{"compound": "CH2CHCO* dissociation to CHCHCO* + H* at the (0001) surface of ruthenium", "method": "RPBE//rev-vdW-DF2", "remark": "not checked against measurements", "energy change of the surface reaction, each species adsorbed on its own [eV]": -0.30}
{"compound": "CH2CH* + O* -> CH2C* + OH* on Mo (111)", "method": "optB88-vdW//rev-vdW-DF2", "remark": "not checked against measurements", "energy change of the surface reaction, each species adsorbed on its own [eV]": 0.18}